{"formula": "α-aluminum(III) oxide", "case": "Ta substituting for Al (Ta_Al), charge 0, spin 1, about C3 symmetry, nucleus: Ta with 6 O at 2.04 to 2.12 Å, part of the defect and with the most spin", "xc": "DD-PBE0 on HSE06 geometries", "atomic spin population (Voronoi partitioning) [electrons]": 1.422}
{"formula": "self-trapped holes (a peroxide at charge +2) in amorphous InGaZnO4 of low density (5.53 g/cm³)", "case": "within a few angstroms of a valence-band-edge oxygen atom, originally with one gallium neighbor at 1.95 Å and zinc neighbors at 1.97, 2.04 and 2.08 Å", "xc": "HSE06", "remark": "a learned potential made the glass; not checked against measurements, and a related check on crystals missed; a single hole may be bound too weakly; one site in one model; includes a lasting rearrangement of the glass; a lower form of another sort isn't counted", "effective two-electron correlation energy (U_eff) [eV]": -1.65}
{"formula": "bcc Mo(110) / Ca-terminated CrB-type CaSi(010) junction", "case": "written bottom/top, 15:6 surface unit cells matched, mismatch strain up to 0.5%, each crystal twisted by 19° from the previous one (close-packed rows)", "xc": "LAK + Landauer transport", "remark": "the same calculation in r2SCAN missed its lab check on sharp joins of pure metals; an idealized interface; a layer is distorted or partly rebuilt; may not be converged; sensitive to the cell, as the crystal has few channels; a lower structure may exist", "resistance-area product [fΩ m²]": 19.2, "average reflection probability of electrons arriving from the overlying CaSi [%]": 69.8, "Landauer conductance per unit area [×10¹⁵ S/m²]": 0.04310}
{"formula": "interstitial-type H defect near the boundary of non-crystalline HfO2 on non-crystalline Al2O3", "case": "site in a-HfO2 at 2.7 Å from interface no. 1, bound to 1 O in the +1 state and to 2 Hf in the -1 state, Fermi energy at the a-HfO2 valence band edge, vs. H2 molecules", "xc": "r2SCAN", "remark": "one site in one model; includes a wider rearrangement of the stack; its depth differs with its charge; not checked against measurements", "formation energy of the defect with charge q = +1 [eV]": -2.37}
{"formula": "Ru/o-ZrO2/Ru stack in short circuit ((111)-oriented Pca2_1 film, (0001)-oriented metal)", "case": "6 cation planes thick, hcp Ru strained to fit the film, abrupt single-domain model, polarization counted from cubic fluorite, with 1/2 F added for each outermost cation at its top interface, at the top electrode", "xc": "LDA on r²SCAN+rVV10 geometries", "remark": "the same calculation in r2SCAN+rVV10 missed its lab check; rough, as the potential in the film isn't linear; includes any change in the interface's bonding", "ΔΦB for electrons (P away from electrode − P toward electrode) [eV]": -0.21}
{"formula": "pristine AlN (10-10) facet", "case": "F atom (in C5H2F5O2; bonded to C, and to Al of the surface) of reacted hexafluoroacetylacetone (enol) (split into C5H2F5O2 (on Al and N) and F (on Al)), coverage 1.08 × 10¹⁴ cm⁻²", "xc": "r²SCAN ΔSCF on r²SCAN+rVV10 geometries", "remark": "its lab check passed, but had no case like this; other products may be lower", "F 1s binding energy (referenced to the vacuum level of the adsorbate-free surface, calibrated to one measured line) [eV]": 693.13}
{"formula": "amorphous In-Ga-Zn oxide (In:Ga:Zn = 4:2:3)", "case": "nearest metal to an H on metal at interstitial H (charge -1)", "xc": "r2SCAN", "remark": "such values missed their lab check; a learned potential made the glass; some sites include a lasting rearrangement of the glass; most sites probably have a lower form", "zinc-67 quadrupolar coupling magnitude C_Q averaged across 8 sites where the atom is zinc [MHz]": 20.4, "lower end of the range of ⁶⁷Zn C_Q magnitudes across 8 sites occupied by zinc [MHz]": 9.2, "⁶⁷Zn NMR quadrupolar coupling magnitude abs(C_Q), highest of 8 Zn sites [MHz]": 33.2, "spread (1 s.d.) in the absolute value of the nuclear quadrupole coupling constant C_Q of ⁶⁷Zn among 8 sites where the atom is zinc [MHz]": 7.0, "mean abs(C_Q) of ⁶⁷Zn over 5 sites coordinated by 3 O and 1 H [MHz]": 22.8}
{"formula": "SiH2I2 adsorbed on Co/Si-terminated CoSi(100) precovered with 5.1 I per nm²", "case": "1.17 nm² cell", "xc": "optB88-vdW//rev-vdW-DF2", "remark": "the same calculation in rev-vdW-DF2 missed its lab check on clean surfaces; it may split as it lands; an adsorbate has partly split; an adsorbed state may be short-lived; the search may have missed a lower arrangement of the layer; it binds differently on the clean surface", "change in E_ads with respect to the pristine surface (positive = less strongly bound) [eV]": 1.89}
{"formula": "CH3 adsorbed on Ru(0001) precovered with 0.6 cymene per nm²", "case": "1.59 nm² cell, cymene: p-cymene", "xc": "r²SCAN+rVV10//rev-vdW-DF2", "remark": "the same calculation in rev-vdW-DF2 missed its lab check on clean surfaces; the clean surface's cell may differ in width", "change in E_ads with respect to the pristine surface (positive = less strongly bound) [eV]": 0.12}
{"formula": "interstitial H in amorphous SnO2", "case": "charge +1, as a hydroxyl whose O is bonded to Sn at 2.03 Å, Sn at 2.03 Å, with the next O 1.4 Å from H", "xc": "r2SCAN", "remark": "a learned potential made the glass; this method's wavenumbers just missed their lab check", "calculated harmonic O-H stretch frequency [cm-1]": 2213, "O–H bond length [Å]": 1.045, "Bader charge of H [e]": 0.65}
{"formula": "Pbcn-phase Hf0.75Zr0.25O2 with Ti substituting 3.12% of the cations", "case": "unstressed, disorder represented by a single Hf23Zr8TiO64 quasirandom cell", "xc": "HSE06 on r²SCAN+rVV10 geometries", "remark": "not checked against measurements", "computed bandgap energy (counting any defect levels) [eV]": 5.3}
{"formula": "HfO2(001) (monoclinic, hydroxylated, bridging OH at 7.6 nm⁻²)", "case": "N atom (in C9H17N2Zr; bonded to 2 C and Zr, and to Hf of the surface; one of 2 alike) of the adsorbed product of the step O-H* + ZrCp(NMe2)3 → O-Zr(C5H5)(NMe2)2* + HNMe2, coverage 0.95 × 10¹⁴ cm⁻²", "xc": "HSE06 ΔSCF on r²SCAN+rVV10 geometries", "remark": "its lab check passed, but had no case like this; the product may have lower forms", "N 1s binding energy (referenced to the vacuum level of the adsorbate-free surface, calibrated to one measured line) [eV]": 402.83}
{"formula": "H-covered Si(001)-(2×1) with rebonded SB step edges, apart from the reacting sites", "case": "reaction Cl* + H* → HCl(g) (recombinative desorption) at the two atoms of the upper terrace's last dimer (Ge-Cl and Ge-H), surface cell area 4.73 nm²", "xc": "rev-vdW-DF2//r²SCAN+rVV10", "remark": "not checked against measurements", "reaction energy to the separated products [eV]": 1.85}
{"formula": "indium solute at the Σ11[1-10](113) symmetrical tilt grain boundary in face-centered cubic rhodium", "case": "1 solute atom per 0.84 nm²", "xc": "r2SCAN", "remark": "this method missed its lab check", "ΔE_seg for the most stable segregation site, bulk Rh substitutional reference (negative = attractive) [eV]": -0.35}
{"formula": "a-InGaZnO (In:Ga:Zn = 2:1:3)", "case": "O atom (bonded to 1 In, 1 Ga and 1 Zn at 1.85 to 2.05 Å), no defects, quench #5", "xc": "HSE06 on r²SCAN geometries", "remark": "such values missed their lab check; a learned potential made the glass", "electric quadrupole coupling constant C_Q of the O-17 nucleus [MHz]": 5.08}
{"formula": "LaAlO3 glass", "case": "reaction Al-O + HF → Al-F + H-O of one molecule with one Al-O bond, one reaction site chosen for a low transition state: 1.78 Å bond, attacked Al 4-fold coordinated by O, leaving O linked to 3 Al and 1 La, making angles of 91°, 92° and 175° with the bond", "xc": "PBE0-D3(BJ) on r²SCAN+rVV10 geometries", "remark": "a learned potential made the glass", "computed Γ-point band gap of the cell before the molecule is introduced [eV]": 6.04}
{"formula": "gas-phase formation of SiH3F and BH2F from SiH2F2 and BH3 via ligand exchange", "xc": "PW6B95-D3(BJ)//ωB97X-D3(BJ)", "remark": "not checked against measurements", "ΔH of reaction at 298 K [kJ/mol]": -3.4}
{"formula": "gaseous NbF5(NCMe)", "case": "name: (acetonitrile)pentafluoroniobium", "xc": "PBE0-D3(BJ)//ωB97X-D3(BJ)", "remark": "not checked against measurements", "vertical IP [eV]": 12.83, "adiabatic IP (cation undergoes rearrangement) [eV]": 11.44, "E(neutral) − E(anion) with both at the neutral equilibrium geometry [eV]": 0.58, "vertical detachment energy (VDE) of the anion as a loosely bound fragment complex [eV]": 3.07}
{"formula": "m-zirconium(IV) oxide", "case": "Cr substituting for Zr (Cr_Zr), charge +2, atom: O with 1 Cr at 1.67 Å and 2 Zr at 2.40 to 2.47 Å, 1.7 Å from the defect", "xc": "r²SCAN ΔSCF", "remark": "such values missed their lab check; metastable, as the same atoms form a lower defect; the ground state's spin is unsure", "O 1s initial-state CLS vs. the equivalent site in defect-free bulk [eV]": 2.60}
{"formula": "N diffusion along the coincidence interface of Rh(111) with O-terminated α-quartz SiO2(0001)", "case": "matched at 13:4 surface cells, rotated by 13.9°, SiO2 strained by -1.5% and -1.5%", "xc": "r2SCAN", "remark": "this method missed its lab check; an idealized interface; some host atoms leave their sites in the lowest form", "barrier to interstitial diffusion of N along [-101] [eV]": 1.03, "barrier to interstitial diffusion of N along [1-21] [eV]": 1.03}
{"formula": "F⁻-induced Ge-Ge bond breaking in Ge(OH)2F-GeH3 (a germanium cluster model) in water", "case": "3 added explicit waters, c(etchant) = 1 mol/L, along the associative path", "xc": "ωB97M-V/C-PCM//B3LYP-D4", "remark": "this method missed its lab check", "free energy of the pre-reaction complex with respect to the isolated reactants at 25 °C [kJ/mol]": 8.4, "first transition-state free energy with respect to infinitely separated reactants (germanium–oxygen bond formation and hydrogen transfer, 25 °C) [kJ/mol]": 96.6, "free energy of intermediate 1 (adduct) at 25 °C with respect to the separated reactants [kJ/mol]": 22.2, "Gibbs free energy of TS2 (Ge–F bond formation) relative to the separated reactants at 25 °C [kJ/mol]": 92.4, "Gibbs free energy of the second intermediate (adduct) relative to the separated reactants at 25 °C [kJ/mol]": 40.8, "ΔG_rel(TS3) vs. separated reactants, Ge-Ge dissociation, 25 °C [kJ/mol]": 116.7}
{"formula": "bilayer of a-HfO2 on top of a-InGaZn4O7", "case": "Ga atom (bonded to 3 O at 1.82 to 1.96 Å and 1 Zn at 2.40 Å; 2.0 Å from the defect's centre; 2.6 Å into the amorphous InGaZn4O7 from the interface) at an O vacancy (charge 0; 2.0 Å into the amorphous InGaZn4O7 from the interface) in a stack", "xc": "HSE06 ΔSCF", "remark": "atoms' shifts narrowly missed their lab check; one small model of the interface; includes a wider rearrangement of the stack; atoms move off their sites", "Ga 2p CLS vs. mean BE inside defect-free a-InGaZn4O7 [eV]": -0.80}
{"formula": "zinc-blende ZnS", "sg": "F-43m", "case": "I on S's site", "xc": "HSE06", "remark": "this method missed its lab check", "maximum stable charge state, q_max [e]": 1, "lowest thermodynamically stable charge state [e]": 0.00}
{"formula": "amorphous In-Ga-O with In:Ga = 1:5", "case": "Ga atom (bonded to 4 O; 2.53 Å from the defect) at interstitial H (charge +1; as a hydroxyl; nearest metals Ga at 2.4 Å, Ga at 2.5 Å, Ga at 2.7 Å, Ga at 2.7 Å and In at 3.5 Å)", "xc": "HSE06 on r²SCAN geometries", "remark": "such values missed their lab check; a learned potential made the glass; includes a lasting rearrangement of the glass", "⁷¹Ga quadrupole coupling constant (C_Q) [MHz]": -28.7}
{"formula": "gaseous Te(OH)(OMe)", "case": "name: hydroxo(methoxo)tellurium", "xc": "binary-encounter-Bethe (BEB) theory on G0W0 levels//ωB97X-D3(BJ)", "remark": "this method missed its lab check", "maximum total electron-impact ionization cross section [Å²]": 11.9}
{"formula": "hafnium zirconate", "sg": "Pc", "case": "S substituting for O (S_O), polar orthorhombic phase, Hf and Zr in alternate (001) planes, charge -1, spin 1/2, on the O site with 1 Hf and 2 Zr at a mean 2.11 Å, about C1 symmetry, nucleus: Zr with 7 O at 2.09 to 2.22 Å, 3.19 Å from the atom with the most spin", "xc": "HSE06", "remark": "hardly checked against measurements for such a metal; the orbital term is left out, and may be large; the isotropic part lacks core polarization", "Zr-91 spin-dipolar hyperfine constant A_dip (A∥ = A_iso + 2A_dip) [MHz]": -5.89}
{"formula": "monoclinic β-Ga2O3 (C2/m) with 1.67% of the Ga atoms replaced by Y (6.3×10²⁰ cm⁻³)", "case": "periodically repeated neutral dopants, site with 6 O neighbors, r2SCAN lattice constants of the pristine host, no SOC", "xc": "r2SCAN", "remark": "not checked against measurements", "VBM energy of the doped crystal relative to the pristine VBM, after alignment at the host cores [eV]": -0.006, "Bloch character retained by the valence band edge [%]": 98, "proportion of the VBM wavefunction residing on Y [%]": 0.1, "CBM shift upon doping, with host-core alignment [eV]": 0.063, "unfolded spectral weight of the conduction band minimum [%]": 97, "Y character at the bottom of the conduction band [%]": 0.4}
{"formula": "W(110) surface with a 1/2 ML (2×1) oxygen overlayer in threefold sites", "case": "S atom (in SH; bonded to H, and to 3 W of the surface) of the adsorbed product of the step H2S → SH* + H* (H2S dissociates at a bond to H), coverage 0.88 × 10¹⁴ cm⁻²", "xc": "r²SCAN on r²SCAN+rVV10 geometries", "remark": "the product may have lower forms", "S Bader charge (ground state) [e]": -0.47, "QTAIM charge of S in the presence of the core hole, including the hole's charge [e]": -0.39, "core-hole-induced increase in the adsorbate's Bader electron count (overestimates CT)": 0.68}
{"formula": "splitting of adsorbed SiH2I2 into adsorbed SiH2I and one iodine adatom on Si-terminated NbSi2(10-12) with silicon predeposited at an areal density of 13.7 atoms/nm²", "case": "1.53 nm² surface supercell", "xc": "harmonic transition-state theory on rev-vdW-DF2", "remark": "this method missed its lab check on clean surfaces' barriers; the layer has a lower arrangement that the search missed", "log10(k1/s⁻¹), forward step, T = 200 °C": 10.4, "log10(k1/s⁻¹), forward step, T = 300 °C": 10.7, "log10(k1/s⁻¹), forward step, T = 400 °C": 11.0, "log10 of the reaction probability per incident gas molecule at 300 °C": -0.8}
{"formula": "a-InGaZnO (In:Ga:Zn = 2:3:1)", "case": "In atom (bonded to 6 O; 3.70 Å from the defect) at an O vacancy with one H 6.0 Å away (charge -1; as H on metal; the missing O was bonded to 1 In and 2 Ga; the metals nearest to the vacant site are In at 2.0 Å, Zn at 2.3 Å, Ga at 2.5 Å, Ga at 3.0 Å and In at 3.1 Å)", "xc": "r2SCAN", "remark": "not checked against measurements; a learned potential made the glass; it may ionize in a larger cell; metals trap two of the electrons, and in HSE06 such forms are almost never as stable as charge +1; without the cell's charged background, about 0.2 eV higher per unit of positive charge; with the core hole its sign may differ", "initial-state In 1s core-level binding energy shift relative to the In average in the defect-free film [eV]": -0.07, "initial-state contribution to the In 1s binding energy shift, referenced to the same atom with no defect present [eV]": 0.23}
{"formula": "bare tetragonal SrTiO3(001), SrO-ended", "case": "ordered monolayer of the sulfonic acid C18H38O3S (R-SO3H → RSO3* + H*, R = octadecyl, H* on a surface anion)", "xc": "BEEF-vdW on rev-vdW-DF2 geometries", "remark": "not checked against measurements; a small difference, which magnifies errors", "reaction energy ΔEr per molecule inserted into the monolayer (from 2.20 to 3.30 molecules/nm², negative if downhill) [eV]": -3.5, "reaction energy ΔEr per molecule inserted into the monolayer (from 3.30 to 4.95 molecules/nm², negative if downhill) [eV]": -2.2}
{"formula": "gaseous MnCp(CO)2(N2)", "case": "name: dicarbonyl(cyclopentadienyl)(dinitrogen)manganese", "xc": "binary-encounter-Bethe (BEB) theory on G0W0 levels//ωB97X-D3(BJ)", "remark": "not checked against measurements", "total electron-impact ionization cross section Q_ion(50 eV) [Å²]": 22.5, "total electron-impact ionization cross section Q_ion(70 eV) [Å²]": 24.5, "total electron-impact ionization cross section Q_ion(100 eV) [Å²]": 24.7, "total electron-impact ionization cross section Q_ion(200 eV) [Å²]": 20.7, "total electron-impact ionization cross section Q_ion(500 eV) [Å²]": 12.8, "total electron-impact ionization cross section Q_ion(1000 eV) [Å²]": 7.92}